DFT results

SrO2 in I4/mmm by r²SCAN0 -> net magnetic moment μ 0.00 μB/atom
NiNdGe₃ in I4mm, (213)-oriented surface, without spin polarization by DFT-r2SCAN -> surface energy σ 0.95 J/m^2
PdRbCsGe₂ in C2 by r²SCAN+rVV10 -> theoretical density 4.97 g/cm3, energy relative to competing phases 133 meV per atom, E_coh 3.05 eV atom⁻¹, total DOS at the Fermi energy 0.38 per eV per atom
PdCoFe₅V in P4/mmm by DFT-r2SCAN -> rigidity modulus 79 GPa, Young's modulus of elasticity 204 GPa
Sc3ZrC2 in R-3m by DFT-r2SCAN -> net magnetic moment μ 0.00 μB/atom
C₁₁O₂₀S₂ in Pc by DFT-HSE06 -> calculated direct gap Eg^dir 5.44 eV
AlAsO₄ in P2/c, fluorine at an interstitial site by r²SCAN, against HSE06's band edges -> donor level below the CBM 1.77 eV, acceptor level above the VBM 2.90 eV, min(ET − EV, EC − ET) for the deepest defect level 1.77 eV
Nb₂C in P3̄m1, helium at an interstitial site by DFT-r2SCAN -> binding energy of a single interstitial He atom -3.31 eV, V(host + one He atom) − V(host) 4.7 Å^3, difference in total cell magnetic moment (with minus without one interstitial He atom) 0.00 μ_B